Crystal & Symmetry & System & Method & Electron effective mass m* [m₀] & experiment \\
\hline
brookite titania & Pbca & (001) plane strained biaxially by +1.5%, remaining dimensions unchanged & r2SCAN meta-GGA & 1.64 & unstrained TiO2 (anatase, I41/amd): electron mass 1 m_e (smallest effective mass, slightly oxygen-deficient) \\